- Ru(tmm)(CO)3 adsorbed on Ru(0001) precovered with 7.5 NH per nm², 1.59 nm² cell, tmm: trimethylenemethane: rev-vdW-DF2 minimum Ru-Ru bond length between adsorbate and surface 2.74 Å, shortest C–Ru bond length between adsorbate and surface 2.10 Å, shortest H–Ru bond length between adsorbate and surface 1.89 Å, shortest O–Ru bond length between adsorbate and surface 2.17 Å, longest ruthenium-carbon bond length in the adsorbate 2.29 Å, longest C–C bond in the adsorbed species 1.50 Å